Simulation summary

compound & symmetry & system & functional & remark & ionization potential (IP) [eV] & experiment \\
\hline
rhombohedral AlGa$_3$P$_2$As$_2$ & #160 & (11$\bar{2}$0) surface plane, thickness t = 7.9 Å & DFT (PBEsol) & - & 5.26 & - \\
hexagonal ordered CaCl$_{1.5}$Br$_{0.5}$ & #187 & (11$\bar{2}$0) surface plane, thickness t = 7.1 Å & DFT (r2SCAN) & - & 6.58 & - \\
orthorhombic BiSeI & #62 & (010) surface plane, thickness t = 4.2 Å & PBE+D3(BJ) & - & 6.00 & BiSeI (Pnma): ionisation energy = 6.3 eV (approximate; BiOI contamination observed on sample surface) \\
trigonal ordered Cs$_{0.5}$Rb$_{0.5}$Cl & #164 & (10$\bar{1}$0) surface plane, thickness t = 4.0 Å & DFT (PBEsol) & - & 6.03 & - \\
monoclinic ZrHfP$_2$Cl$_2$ & #6 & ultrathin sheet, 1 layer thick & DFT (LDA) & doubtful & 6.73 & - \\
orthorhombic AlH$_3$ & #58 & (001) surface plane, thickness t = 8.6 Å & DFT (LDA) & - & 5.68 & - \\
AuBr & P42/ncm & sheet, 3 layers & DFT (LDA) & - & 5.48 & - \\
MgZn4SeTe4 & Imm2 & (100) surface, 6.5 Å film & DFT (PBEsol) & - & 5.26 & - \\
rhombohedral Sc$_2$Te$_3$ & #166 & ultrathin sheet, N = 3 layers & PBE+D3(BJ) & - & 5.12 & - \\
Ge & - & (001) surface plane, 10.0-Å-thick slab passivated with hydrogen & DFT (PBEsol) & - & 4.71 & - \\
monoclinic Hg$_3$Cd$_2$Se$_2$Te$_3$ & #8 & (010) surface plane, thickness t = 4.6 Å & DFT (PBE) & - & 5.33 & - \\
tetragonal Na$_3$PSe$_4$ & #114 & (100) surface plane, thickness t = 18.4 Å & DFT (PBE) & - & 5.36 & - \\
monoclinic ordered WS$_{0.5}$Se$_{1.5}$ & #12 & ultrathin sheet, 1 layer thick & rev-vdW-DF2 & doubtful & 5.60 & - \\
orthorhombic WTiO$_5$ & #31 & (100) surface plane, thickness t = 7.6 Å & DFT (LDA) & - & 7.13 & - \\
monoclinic HfO$_2$ & #14 & (001) surface plane, thickness t = 7.8 Å & DFT (LDA) & - & 7.54 & - \\
orthorhombic NaSi$_2$N$_3$ & #36 & (110) surface plane, thickness t = 9.5 Å & HSE06@PBE & - & 5.37 & - \\
In3GaN4 & Cm & (010) surface, 8.7 Å film & DFT (r2SCAN) & - & 5.55 & - \\
In2GaAlP4 & Cm & (010) surface, 10.0 Å film & DFT (PBE) & - & 5.30 & - \\
tetragonal BiOI & P4/nmm & sheet, 3 layers & revPBE+D3(BJ) & - & 6.49 & - \\
rhombohedral BiSbSe$_3$ & #160 & ultrathin sheet, N = 2 layers & DFT (PBE) & doubtful & 5.41 & - \\
rhombohedral GaBN$_2$ & #160 & (11$\bar{2}$0) surface plane, thickness t = 7.2 Å & DFT (PBEsol) & - & 5.16 & - \\
SrS & - & slab model of the (110) surface, about 8 Å thick, with tin in place of the outermost strontium & DFT (PBE) & - & 5.18 & - \\
rhombohedral ordered Ca$_{0.5}$Sr$_{0.5}$F$_2$ & #166 & (11$\bar{2}$0) surface plane, thickness t = 7.9 Å & RPBE+D3 & - & 6.50 & - \\
wurtzite InSb & #186 & (10$\bar{1}$0) surface plane, thickness t = 12.0 Å & DFT (PBEsol) & - & 4.55 & InSb (F-43m): ionisation energy = 4.8 eV (photoemission threshold) \\